amorphous InGaZnO4 of low density (5.53 g/cm³), Zn atom (with a share of the trapped electrons; neighbours O at 1.90 and 1.94 Å; nearest metal Ga at 2.57 Å; 1.44 Å from the defect) at an O vacancy (charge 0; the missing O was bonded to 1 In, 1 Ga and 1 Zn; nearest metals Zn at 1.4 Å, Ga at 1.7 Å, In at 1.9 Å, Zn at 2.8 Å and Zn at 3.4 Å)
functional: LAK ΔSCF on r2SCAN geometries
remark: not checked against measurements; a learned potential made the glass
Zn 2p chemical shift in binding energy, referenced to the average of all Zn sites in the defect-free film: 0.36 eV

amorphous In-Zn oxide (In:Zn = 1:3), Zn atom (neighbours O at 1.93, 1.96, 1.96 and 2.06 Å; nearest metal Zn at 2.63 Å; 2.61 Å from the defect) at interstitial H (charge +1; as a hydroxyl; nearest metals Zn at 2.4 Å, Zn at 2.5 Å, Zn at 2.6 Å, In at 2.7 Å and Zn at 2.8 Å)
functional: HSE06 ΔSCF on r2SCAN geometries
remark: not checked against measurements; a learned potential made the glass; includes a lasting rearrangement of the glass; without the cell's charged background, about 0.2 eV higher per unit of positive charge
Zn 2p chemical shift in binding energy, referenced to the average of all Zn sites in the defect-free film: -0.35 eV

amorphous oxide with a metal composition of In:Ga:Zn = 1:3:2, Zn atom (neighbours O at 1.91, 1.96, 1.97 and 2.11 Å; nearest metal Ga at 3.07 Å; 3.98 Å from the defect) at an O vacancy (charge +2; the missing O was bonded to 2 In, 1 Ga and 1 Zn; nearest metals Ga at 2.1 Å, In at 2.3 Å, Zn at 2.5 Å, In at 2.7 Å and Ga at 3.6 Å)
functional: LAK ΔSCF on r2SCAN geometries
remark: not checked against measurements; a learned potential made the glass; includes a lasting rearrangement of the glass; without the cell's charged background, about 0.2 eV higher per unit of positive charge
Zn 2p chemical shift in binding energy, referenced to the average of all Zn sites in the defect-free film: -0.03 eV

amorphous oxide with a metal composition of In:Ga:Zn = 1:1:4, Zn atom (with a share of the trapped electrons; neighbours O at 2.03, 2.03 and 2.04 Å; nearest metal Zn at 2.67 Å; 1.66 Å from the defect) at an O vacancy holding one H (charge -1; as H on metal; the missing O was bonded to 1 Ga and 2 Zn; nearest metals Zn at 1.6 Å, Zn at 1.7 Å, Zn at 2.1 Å, Zn at 2.2 Å and Zn at 3.3 Å)
functional: HSE06 ΔSCF on r2SCAN geometries
remark: not checked against measurements; a learned potential made the glass; it may ionize in a larger cell; metals trap two of the electrons, and in HSE06 such forms are almost never as stable as charge +1; includes a lasting rearrangement of the glass; without the cell's charged background, about 0.2 eV higher per unit of positive charge
Zn 2p chemical shift in binding energy, referenced to the average of all Zn sites in the defect-free film: -0.09 eV

a-In-Zn-O (cation ratio In:Zn = 1:5), Zn atom (neighbours O at 1.84, 1.87 and 1.92 Å; nearest metal Zn at 2.89 Å; 2.66 Å from the defect) at an O vacancy (charge +2; the missing O was bonded to 3 In and 2 Zn; nearest metals In at 2.5 Å, In at 2.5 Å, Zn at 2.5 Å, In at 2.6 Å and Zn at 2.7 Å)
functional: LAK ΔSCF on r2SCAN geometries
remark: not checked against measurements; a learned potential made the glass; without the cell's charged background, about 0.2 eV higher per unit of positive charge
Zn 2p chemical shift in binding energy, referenced to the average of all Zn sites in the defect-free film: 0.56 eV

a-In-Zn-O (cation ratio In:Zn = 1:2), Zn atom (neighbours O at 1.91, 1.92 and 1.96 Å; H at 1.78 Å; nearest metal In at 2.97 Å; 1.78 Å from the defect) at an O vacancy holding two H (charge 0; as two H on metals; the missing O was bonded to 2 In and 2 Zn; nearest metals Zn at 1.9 Å, In at 2.1 Å, In at 2.2 Å, Zn at 3.0 Å and Zn at 3.3 Å)
functional: r2SCAN ΔSCF
remark: not checked against measurements; a learned potential made the glass
Zn 2p chemical shift in binding energy, referenced to the average of all Zn sites in the defect-free film: 0.31 eV

amorphous In-Ga-Zn oxide (In:Ga:Zn = 2:1:1), Zn atom (neighbours O at 1.88, 1.89 and 1.90 Å; nearest metal Ga at 2.91 Å; 2.22 Å from the defect) at an O vacancy (charge +2; the missing O was bonded to 2 In and 2 Zn; nearest metals Zn at 2.2 Å, Zn at 2.4 Å, In at 2.5 Å, In at 2.7 Å and Ga at 2.9 Å)
functional: r2SCAN ΔSCF
remark: not checked against measurements; a learned potential made the glass; includes a lasting rearrangement of the glass; without the cell's charged background, about 0.2 eV higher per unit of positive charge
Zn 2p chemical shift in binding energy, referenced to the average of all Zn sites in the defect-free film: 0.48 eV

rutile tin(IV) oxide, tantalum-zinc pair (Ta_Sn–Zn_Sn), charge -1, atom: Zn with 6 O at 2.04 to 2.30 Å, part of the defect
functional: PBEsol ΔSCF on r2SCAN geometries
remark: such values missed their lab check, which had only other elements
Zn 2p XPS chemical shift vs. Zn on the Sn site (q = -2): 0.84 eV

amorphous In-Ga-Zn oxide (In:Ga:Zn = 1:1:2), Zn atom (neighbours O at 1.87, 1.91 and 1.99 Å; H at 1.74 Å; nearest metal Ga at 2.98 Å; 1.74 Å from the defect) at an O vacancy holding two H (charge +2; as one H on metal and a hydroxyl; the missing O was bonded to 2 In and 2 Zn; nearest metals Zn at 1.8 Å, In at 2.1 Å, In at 2.4 Å, Zn at 3.0 Å and Ga at 3.4 Å)
functional: r2SCAN ΔSCF
remark: not checked against measurements; a learned potential made the glass; without the cell's charged background, about 0.2 eV higher per unit of positive charge
Zn 2p chemical shift in binding energy, referenced to the average of all Zn sites in the defect-free film: 0.01 eV

amorphous In-Zn oxide (In:Zn = 1:1), Zn atom (with a share of the trapped electrons; neighbours O at 2.00, 2.01 and 2.04 Å; nearest metal Zn at 2.59 Å; 1.8 Å from the defect) at an O vacancy (charge 0; the missing O was bonded to 1 In and 3 Zn; nearest metals Zn at 1.4 Å, Zn at 1.8 Å, Zn at 1.9 Å, In at 2.3 Å and Zn at 3.0 Å)
functional: LAK ΔSCF on r2SCAN geometries
remark: not checked against measurements; a learned potential made the glass
Zn 2p chemical shift in binding energy, referenced to the average of all Zn sites in the defect-free film: 0.12 eV